Simulation summary

When the (11-20) facet of rhombohedral Pt₂Cu₃Al₂ in R3m (5.5 Å thick film) is calculated with HSE06, the computed E_gap is 0.0 eV. We ran HSE06 on the (001) facet of orthorhombic HfCoSi₂ in Cmcm (7.8 Å thick film) and found that its computed E_gap is 0.0 eV. When Ti4VPd3 in P4/mmm is calculated with HSE12, the computed E_gap is 0.0 eV. We ran LDA on Ge substituting for Sn (site 1 of 4) in Mg3Sn5O8 in P4mm (1 in 10) and found that its computed largest energy gap near the Fermi level is 1.276 eV and its computed HOMO-LUMO energy gap ΔEHL is 1.276 eV. We ran HSE03+SOC on a neutral W-on-Se antisite (site 3 of 6) in a sheet of PdZrWSe₆ (supercell of 27 atoms) and found that its density of electronic states g(E) within roughly 0.4 eV on either side of the Fermi level is 0.205 states/eV per atom. When the (001) facet of monoclinic Sr₄RhPt in C2/c (11.1 Å thick film) is calculated with PBEsol, the workfunction is 2.7 eV. When the neutral H interstitial in monoclinic MoNiB₂ in P2₁/m (32-atom simulation cell, with respect to the elemental phases) is calculated with PBEsol, the energy of formation is 0.9 eV. When a neutral Mg vacancy in tetragonal MgLaGa₂Al in I-4m2 (supercell of 25 atoms) is calculated with HSE06, the density of electronic states g(E) within roughly 0.4 eV on either side of the Fermi level is 0.317 states/eV per atom. When Ga4NP2As in P-4m2 is calculated with HISS, the computed largest energy gap near the Fermi level is 1.431 eV and the computed HOMO-LUMO energy gap ΔEHL is 1.431 eV. Measurements on Cr2B (phase not stated) find a work function of 2.46 eV (thermionic emission). We ran PBEsol on the (101) facet of tetragonal dichromium boride (8.1 Å thick film) and found that its workfunction is 4.4 eV. When tetragonal Hf₂Ga₂Al in P4/mbm is calculated with r²SCAN+D3(BJ)+SOC, the density of electronic states g(E) within roughly 0.4 eV on either side of the Fermi level is 0.412 states/eV per atom. We ran PBEsol on tetragonal Nb₁₄ZnSn in P4/mmm and found that its density of electronic states g(E) within roughly 0.4 eV on either side of the Fermi level is 1.034 states/eV per atom. In the lab, undoped HfSe3 (ZrSe3 type, P21/m) shows an optical gap of 1.02 eV (diffuse reflectance spectroscopy). When Pd replacing Se (site 3 of 3) in monoclinic hafnium triselenide (HfSe₃) in P2₁/m (substituted fraction x = 1/24) is calculated with r2SCAN, the computed largest energy gap near the Fermi level is 0.511 eV and the computed HOMO-LUMO energy gap ΔEHL is 0.511 eV. We ran SG4 on Pb replacing Sb in rhombohedral Ti₆CSb in R-3 (substituted fraction x = 1/4) (remark: doubtful: it includes the strain energy of another functional's geometry) and found that its ΔE_sub is 1.3 eV. When trigonal TaVN in P3m1 is calculated with OFR2, the density of electronic states g(E) within roughly 0.4 eV on either side of the Fermi level is 0.544 states/eV per atom. We ran PBEsol on the (110) facet of tetragonal Ta₅Fe in P4/mmm (4.5 Å thick film) and found that its average distance from each atom to its closest neighbor is 2.525 angstrom, its z_max − z_min of the slab's atomic positions is 2.127 angstrom and its minimum interatomic distance is 2.364 angstrom. We ran HSE06 on the (001) facet of monoclinic RbNaMgO₂ in C2/c (4.6 Å thick film) and found that its ionization potential (IP) is 4.0 eV. We ran vdW-DF-cx on rhombohedral Sc₄Ir₂Si in R-3m (remark: doubtful: it includes the strain energy of another functional's geometry) and found that its E_form is -0.8 eV per atom. When the (11-20) facet of hexagonal Ti₄AuZnC₂ in P-6m2 (6.1 Å thick film) is calculated with r2SCAN, the E_surf is 2.1 J m⁻². We ran r2SCAN on rhombohedral VSn₂S₆ in R-3 (remark: doubtful: it includes the strain energy of another functional's geometry) and found that its E_form is -0.6 eV per atom. We ran PBEsol on a neutral Ba vacancy in Ba2Rh in P-3m1 (27-atom cell) and found that its density of electronic states g(E) within roughly 0.4 eV on either side of the Fermi level is 0.823 states/eV per atom. We ran PBEsol on monoclinic Hf₂Ta₃Si₄ in P2₁/c and found that its θD from the mean sound velocity is 420.9 K. We ran PBEsol on a neutral N vacancy (next to 3 Al and 1 In) in trigonal ordered Sc₀.₃₇₅In₀.₂₅Al₀.₃₇₅N in P3m1 (48-atom simulation cell, with respect to the elemental phases) and found that its energy of formation is 3.9 eV. We ran PBEsol+D3(BJ) on the (100) facet of tetragonal CuAl₂AsSe₂ in I-4m2 (5.9 Å thick film) (remark: doubtful: it includes the strain energy of another functional's geometry) and found that its E_surf is 1.0 J m⁻².